Simulation summary

Formula	Case	Functional	Remark	Minimum O–Zr bond length [angstrom]	max. O-Zr bond distance [angstrom]	Substrate–adsorbate bond distance d(O–Hf) [angstrom]
bare monoclinic ZrO2(-111)	surface O atom (bonded to 3 Zr, and to Hf of the adsorbate; 0.3 Å below the adsorbate-free surface's top heavy atom) beside the adsorbed product of the step HfCl3* → HfCl2* + Cl* (earlier: HfCl4 dissociates at its bond to Cl), coverage 0.75 per nm²	r2SCAN+rVV10	the product may have lower forms	2.16	2.70	2.04